ScPd2Tl (Fm-3m, no. 225) by r²SCAN+rVV10 -> mean atomic volume 18 Å³ per atom
KBCl4 (I-42m, no. 121) by r²SCAN+rVV10 -> mean atomic volume 26 Å³ per atom
LuHSe (P4/nmm) by r²SCAN+rVV10 -> mean atomic volume 16 Å³ per atom
TaSBr (P-3m1, no. 164) by HSE06+D3 -> mean atomic volume 19 Å³ per atom